{"compound": "orthorhombic NbSc₂SbO₈", "space_group": "Cmmm", "system": "same cell size and shape as Sc₂BiSbO₈", "method": "mTASK", "mh* (harmonic average over directions) [m0]": 2.010}
{"compound": "orthorhombic MoF₆", "space_group": "Pnma", "method": "evGW0@r2SCAN", "calculated minimum direct energy gap [eV]": 8.194}
{"compound": "W2V2S5Te3", "space_group": "P3m1", "method": "r2SCAN+D3(BJ)", "average volume per atom [Å³ per atom]": 20.3}
{"compound": "Au2TeS", "space_group": "Cmc21", "method": "HSEsol", "electronic density of states near the Fermi level (within about 0.2 eV) [states/eV per atom]": 0.191}
{"compound": "α-MoB₂", "system": "-1% strain applied along the [1-100] axis", "method": "r²SCAN", "electronic density of states near the Fermi level (within about 0.2 eV) [states/eV per atom]": 0.475, "average vF [10⁵ m/s]": 6.710, "elastic strain energy [meV per atom]": 1.375, "uniaxial stress (tension positive) [GPa]": -5.125}
{"compound": "Ta2Ir5Rh", "space_group": "Amm2", "method": "HSE", "calculated band gap Eg [eV]": 0.00}
{"compound": "hexagonal PbY₂C", "space_group": "P6₃/mmc", "method": "GGA-PBEsol", "K0 [GPa]": 80}
{"compound": "tetragonal Ti₂LaBaO₆", "space_group": "P4/mmm", "system": "under 20 GPa pressure", "method": "GGA-PBEsol", "average volume per atom [Å³ per atom]": 11.3}